tetragonal MgTi₂V (space group P4/mmm)
functional: DFT-r2SCAN
ρλ figure of merit along the worst transport axis: 35.4 ×10⁻¹⁶ Ω m²
spin polarization P of the electric current: -51 %

orthorhombic SrZnOS (space group P2₁2₁2₁)
functional: DFT-HSE06
calculated bandgap: 3.97 eV